We ran PBE+D3(BJ) on selenium (P3121) (biaxial ε_∥ = -0.8%, (0001) plane) and found that its relative change in the (0001) interplanar spacing is 0.444 %.
We ran r²SCAN on 4H-germanium carbide (biaxial ε_∥ = -1%, (0001) plane) and found that its relative change in the (0001) interplanar spacing is 0.199 %.